Relaxed structures from a DFT study of an ordered monolayer of the thiol C10H5F17S (R-SH → RS* + ½ H2, R = 1H,1H,2H,2H-perfluorodecyl) on bare Ti(0001)

They can include metastable forms, forms that only their symmetry keeps from distorting, and reference structures, such as a clean host or a free molecule. Many lattices were held, and may come from another functional. Learned potentials proposed many of the starting structures, and made any amorphous part.

A slab (10 C, 17 F, 4 H, 1 S and 16 Ti atoms), relaxed in rev-vdW-DF2 with the first 8 atoms held:
48
Lattice="-5.8552 0 0 0 -5.0707 0 0 0 42" pbc="T T F"
Ti -2.928 -3.381 1
Ti 0 -3.381 1
Ti -4.391 -0.845 1
Ti -1.464 -0.845 1
Ti -4.391 -4.226 3.313
Ti -1.464 -4.226 3.313
Ti -2.928 -1.69 3.313
Ti 0 -1.69 3.313
Ti -2.907 -3.516 5.609
Ti -0.158 -3.268 5.674
Ti -4.335 -0.937 5.696
Ti -1.268 -0.748 5.718
Ti -4.566 -4.107 7.733
Ti -2.751 -1.874 7.711
Ti -1.562 -4.242 7.979
Ti -5.701 -1.65 8.007
S -3.687 -0.496 9.381
F -1.675 -3.633 10.943
C -3.698 -0.902 11.203
H -3.046 -1.78 11.28
H -4.733 -1.201 11.417
F -1.015 -0.492 11.804
C -1.829 -4.474 12.043
H -3.891 -3.976 12.068
C -3.278 -4.883 12.183
F -0.082 -3.04 12.776
C -1.209 -3.667 13.237
H -3.439 -0.191 13.206
F -2.117 -2.703 13.61
F -5.823 -0.421 14.148
C -0.804 -4.476 14.519
F -1.94 -5.015 15.061
F -4.79 -3.095 15.066
C -0.062 -3.633 15.624
F -0.891 -2.627 16.027
F -4.665 -0.408 16.476
C -5.472 -4.455 16.89
F -3.566 -3.088 17.366
F -0.733 -4.971 17.48
C -4.676 -3.621 17.96
F -5.478 -2.609 18.404
F -3.379 -0.384 18.784
C -4.199 -4.446 19.204
F -2.273 -3.102 19.747
F -5.286 -4.98 19.83
C -3.397 -3.632 20.277
F -4.15 -2.64 20.797
F -3.049 -4.48 21.27

A slab (16 Ti atoms), relaxed in rev-vdW-DF2 with the first 8 atoms held:
16
Lattice="-5.8552 0 0 0 -5.0707 0 0 0 42" pbc="T T F"
Ti -2.928 -3.381 1
Ti 0 -3.381 1
Ti -4.391 -0.845 1
Ti -1.464 -0.845 1
Ti -4.391 -4.226 3.313
Ti -1.464 -4.226 3.313
Ti -2.928 -1.69 3.313
Ti 0 -1.69 3.313
Ti -2.915 -3.422 5.686
Ti -0.028 -3.37 5.693
Ti -4.415 -0.885 5.688
Ti -1.446 -0.832 5.696
Ti -4.409 -4.258 7.808
Ti -2.928 -1.726 7.804
Ti -1.466 -4.249 7.866
Ti -0.01 -1.721 7.865

A slab (10 C, 17 F, 4 H, 1 S and 20 Ti atoms), relaxed in rev-vdW-DF2 with the first 10 atoms held:
52
Lattice="-7.319 2.5354 0 0 -5.0707 0 0 0 42" pbc="T T F"
Ti -2.928 -3.38 1
Ti 0 -3.381 1
Ti -4.391 -0.845 1
Ti -1.464 -0.845 1
Ti -5.855 1.69 1
Ti -1.464 -4.226 3.313
Ti -5.855 -1.69 3.313
Ti -2.928 -1.69 3.313
Ti 0 -1.69 3.313
Ti -4.391 0.845 3.313
Ti -0.16 -3.296 5.613
Ti -1.297 -0.755 5.606
Ti -4.411 -0.86 5.724
Ti -5.786 1.555 5.736
Ti -2.98 -3.546 5.753
Ti -6.068 -1.675 7.747
Ti -2.73 -1.647 7.712
Ti -1.448 -4.257 7.926
Ti -0.015 -1.709 7.892
Ti -4.408 0.751 8.088
S -4.381 -1.594 9.396
F -2.629 -3.832 11.034
H -2.262 -1.169 11.21
C -4.393 -1.596 11.266
H -4.894 -0.656 11.538
H -5.04 -2.43 11.577
F -0.237 -2.453 11.826
C -2.996 -1.645 11.884
C -2.521 -3.042 12.176
F -0.674 -4.515 12.517
C -1.037 -3.201 12.652
H -2.991 -1.084 12.83
F -3.317 -3.659 13.134
F -6.075 1.001 13.827
F -5.895 -1.207 14.021
C -0.758 -2.789 14.142
F -1.376 -1.595 14.396
C -6.551 -0.099 14.481
F -1.292 -3.739 14.964
F -3.917 -0.394 15.639
F -4.54 -3.341 15.857
C -6.238 0.056 16.013
C -4.746 0.46 16.315
F -7.057 1.017 16.529
F -6.507 -1.132 16.627
F -2.01 -0.037 17.578
F -2.595 -2.991 17.685
C -4.356 0.43 17.832
C -2.874 0.838 18.139
F -4.528 -0.828 18.328
F -5.171 1.291 18.507
F -2.701 0.819 19.478

A slab (10 C, 17 F, 4 H, 1 S and 20 Ti atoms), relaxed in rev-vdW-DF2 with the first 10 atoms held:
52
Lattice="-7.319 2.5354 0 0 -5.0707 0 0 0 42" pbc="T T F"
Ti -2.928 -3.38 1
Ti 0 -3.381 1
Ti -4.391 -0.845 1
Ti -1.464 -0.845 1
Ti -5.855 1.69 1
Ti -1.464 -4.226 3.313
Ti -5.855 -1.69 3.313
Ti -2.928 -1.69 3.313
Ti 0 -1.69 3.313
Ti -4.391 0.845 3.313
Ti -2.965 -3.526 5.58
Ti -4.44 -0.802 5.605
Ti -7.315 -0.668 5.646
Ti -1.328 -0.791 5.759
Ti -5.813 1.698 5.828
Ti -2.994 -1.874 7.648
Ti -1.327 -3.949 7.805
Ti -5.878 -1.555 7.803
Ti -4.263 0.72 7.962
Ti -0.06 -1.479 8.2
S -2.221 -0.444 9.36
H -2.147 -2.798 10.812
F -7.025 1.164 10.908
C -2.436 -0.701 11.203
H -3.521 -0.653 11.373
C -1.907 -2.07 11.614
F -7.299 -0.922 11.63
H -1.943 0.129 11.722
C -0.406 -2.163 11.828
H -2.405 -2.415 12.535
F -5.059 1.585 12.747
F -5.3 -0.554 13.309
C -7.263 0.797 13.257
F -0.373 -0.458 13.477
C -5.73 0.717 13.569
F -0.581 -2.567 14.147
F -3.127 0.277 14.591
F -3.447 -2.608 14.794
C -5.353 1.059 15.059
C -3.805 1.239 15.287
F -5.963 -2.849 15.422
F -5.811 0.054 15.861
F -1.083 -4.301 16.292
F -1.687 -2.214 16.776
C -3.382 1.166 16.798
C -1.888 -3.529 17.08
F -3.581 -0.108 17.246
F -4.188 -3.054 17.5
C -1.419 -3.736 18.559
F -0.155 -3.268 18.668
F -1.424 0.027 18.895
F -2.21 -3.055 19.415

A slab (10 C, 17 F, 4 H, 1 S and 20 Ti atoms), relaxed in rev-vdW-DF2 with the first 10 atoms held:
52
Lattice="-7.319 2.5354 0 0 -5.0707 0 0 0 42" pbc="T T F"
Ti -2.928 -3.38 1
Ti 0 -3.381 1
Ti -4.391 -0.845 1
Ti -1.464 -0.845 1
Ti -5.855 1.69 1
Ti -1.464 -4.226 3.313
Ti -5.855 -1.69 3.313
Ti -2.928 -1.69 3.313
Ti 0 -1.69 3.313
Ti -4.391 0.845 3.313
Ti -0.082 -3.316 5.648
Ti -2.941 -3.418 5.655
Ti -4.352 -0.784 5.667
Ti -5.797 1.63 5.692
Ti -1.384 -0.769 5.756
Ti -5.865 -1.664 7.719
Ti -2.95 -1.768 7.827
Ti -1.411 -4.099 7.933
Ti -7.25 0.86 7.918
Ti -4.347 0.871 7.985
S -2.725 -0.163 9.673
H -4.664 1.463 9.933
C -4.062 0.753 10.603
H -5.436 -0.937 10.715
F -6.955 1.161 10.955
H -3.516 -3.63 11.267
C -5.006 -0.163 11.379
C -6.151 0.645 11.965
F -0.31 -3.728 12.218
H -4.469 -0.663 12.2
F -1.706 -1.371 12.654
F -5.653 1.733 12.662
C -7.067 -0.166 12.933
C -0.907 -1.906 13.629
F -2.569 -3.605 13.8
F -6.256 -0.689 13.904
F -0.359 -0.895 14.362
C -1.823 -2.762 14.581
F -3.456 -1.018 14.669
F -1.039 -3.502 15.414
F -4.743 -3.278 15.351
C -2.796 -1.907 15.473
C -3.872 -2.743 16.255
F -2.045 -1.219 16.377
F -5.313 -0.881 16.65
F -3.242 -3.755 16.923
F -6.715 1.828 17.183
C -4.702 -1.918 17.298
C -5.819 -2.721 18.045
F -3.869 -1.421 18.257
F -5.283 1.354 18.783
F -6.463 -1.867 18.873

A slab (10 C, 17 F, 4 H, 1 S and 24 Ti atoms), relaxed in rev-vdW-DF2 with the first 12 atoms held:
56
Lattice="-8.7827 0 0 0 -5.0707 0 0 0 42" pbc="T T F"
Ti -5.855 -3.381 1
Ti -2.928 -3.381 1
Ti 0 -3.381 1
Ti -7.319 -0.845 1
Ti -4.391 -0.845 1
Ti -1.464 -0.845 1
Ti -7.319 -4.226 3.313
Ti -4.391 -4.226 3.313
Ti -1.464 -4.226 3.313
Ti -5.855 -1.69 3.313
Ti -2.928 -1.69 3.313
Ti 0 -1.69 3.313
Ti -5.92 -3.513 5.59
Ti -2.776 -3.219 5.632
Ti -8.688 -3.426 5.71
Ti -4.405 -0.957 5.739
Ti -7.414 -0.822 5.672
Ti -1.618 -0.753 5.751
Ti -4.233 -4.053 7.655
Ti -6.012 -1.934 7.763
Ti -0.105 -1.75 7.797
Ti -7.212 -4.359 7.95
Ti -1.453 -4.112 7.859
Ti -3.069 -1.579 8.171
S -5.13 -0.386 9.336
F -3.01 -2.019 10.765
H -3.129 -4.381 11.04
C -5.11 -0.181 11.197
F -0.853 -0.328 11.256
H -5.736 -4.369 11.396
H -5.597 -1.071 11.623
C -3.698 -5.022 11.737
C -2.935 -1.232 11.937
F -0.876 -2.399 12.062
C -1.399 -1.145 12.213
H -3.741 -4.502 12.706
F -7.898 -4.382 12.89
F -3.498 -2.009 12.932
F -7.535 -1.459 13.344
C -0.967 -0.622 13.627
C -8.206 -0.333 13.739
F -1.644 -4.532 13.893
F -5.841 -3.726 14.34
F -1.316 -1.552 14.562
F -5.472 -0.78 14.868
C -7.694 -5.009 15.171
C -6.145 -4.717 15.233
F -8.363 -3.887 15.572
F -3.63 -3.184 15.785
F -7.97 -0.954 16.037
F -3.409 -0.174 16.524
C -5.61 -4.269 16.636
C -4.056 -4.073 16.71
F -6.185 -3.078 16.97
F -5.943 -0.132 17.573
F -3.748 -3.6 17.938

A slab (10 C, 17 F, 4 H, 1 S and 24 Ti atoms), relaxed in rev-vdW-DF2 with the first 12 atoms held:
56
Lattice="-8.7827 0 0 0 -5.0707 0 0 0 42" pbc="T T F"
Ti -5.855 -3.381 1
Ti -2.928 -3.381 1
Ti 0 -3.381 1
Ti -7.319 -0.845 1
Ti -4.391 -0.845 1
Ti -1.464 -0.845 1
Ti -7.319 -4.226 3.313
Ti -4.391 -4.226 3.313
Ti -1.464 -4.226 3.313
Ti -5.855 -1.69 3.313
Ti -2.928 -1.69 3.313
Ti 0 -1.69 3.313
Ti -5.804 -3.523 5.592
Ti -0.155 -3.231 5.645
Ti -3.027 -3.429 5.721
Ti -7.296 -0.958 5.734
Ti -4.301 -0.839 5.661
Ti -1.323 -0.739 5.741
Ti -7.483 -4.08 7.684
Ti -5.7 -1.961 7.755
Ti -2.822 -1.74 7.797
Ti -4.508 -4.394 7.926
Ti -1.497 -4.118 7.901
Ti -8.672 -1.588 8.07
S -6.631 -0.474 9.351
F -4.893 -2.55 10.982
H -4.477 -4.9 11.118
C -6.59 -0.338 11.218
H -7.094 -4.457 11.441
F -2.447 -1.124 11.368
H -7.209 -1.166 11.596
C -5.177 -0.341 11.801
C -4.642 -1.726 12.07
F -2.737 -3.159 12.192
C -3.102 -1.848 12.332
H -5.166 -4.852 12.748
F -5.287 -2.318 13.149
F -0.809 -0.007 13.055
F -0.412 -2.175 13.355
C -2.626 -1.379 13.753
C -1.084 -1.086 13.843
F -3.289 -0.229 14.091
F -7.434 -4.649 14.439
F -2.955 -2.348 14.654
F -7.157 -1.695 15.055
C -0.555 -0.773 15.292
C -7.785 -0.524 15.365
F -1.204 -4.73 15.745
F -5.25 -4.085 15.914
F -0.845 -1.82 16.113
F -5.076 -1.071 16.674
C -5.699 -4.956 16.845
C -7.256 -0.045 16.76
F -7.8 -3.901 17.056
F -7.628 -0.945 17.716
F -5.39 -4.477 18.07

A slab (10 C, 17 F, 4 H, 1 S and 24 Ti atoms), relaxed in rev-vdW-DF2 with the first 12 atoms held:
56
Lattice="-1.4638 7.6061 0 -5.8552 0 0 0 0 42" pbc="T T F"
Ti -5.855 1.69 1
Ti -2.928 1.69 1
Ti -4.391 4.226 1
Ti -1.464 4.226 1
Ti -5.855 6.761 1
Ti -2.928 6.761 1
Ti -4.391 0.845 3.313
Ti -1.464 0.845 3.313
Ti -5.855 3.381 3.313
Ti -2.928 3.381 3.313
Ti -4.391 5.916 3.313
Ti -1.464 5.916 3.313
Ti -1.648 4.299 5.615
Ti -5.892 6.613 5.637
Ti -5.746 1.646 5.705
Ti -2.731 1.782 5.747
Ti -4.361 4.221 5.673
Ti -3.012 6.889 5.718
Ti -4.129 0.64 7.744
Ti -6.09 3.53 7.702
Ti -1.517 5.916 7.833
Ti -4.383 5.892 7.865
Ti -1.22 0.912 8.003
Ti -3.072 3.35 7.982
S -5.129 2.105 9.332
F -3.331 4.341 10.994
C -5.267 2.027 11.188
H -5.935 4.102 11.248
H -0.342 1.464 11.364
H -4.42 1.422 11.544
C -5.355 3.391 11.866
C -4.001 4.004 12.163
F -4.747 6.252 12.3
F -1.909 6.08 12.526
F -3.184 3.103 12.824
H -5.885 3.28 12.825
C -4.107 5.294 13.041
F -1.83 0.593 13.439
C -2.758 5.882 13.581
F -5.022 0.301 14.114
F -4.89 4.994 14.128
C -2.911 7.251 14.346
F -2.203 4.968 14.429
F -0.803 2.446 14.982
C -0.14 0.144 15.064
F -3.884 7.124 15.295
F -4 2.438 15.405
C -0.299 1.504 15.837
F -7.06 6.807 15.961
C -4.818 2.068 16.433
F -5.748 4.268 16.78
F -1.18 1.326 16.863
F -4.196 1.101 17.166
C -4.996 3.312 17.369
F -3.771 3.825 17.629
F -5.574 2.955 18.534
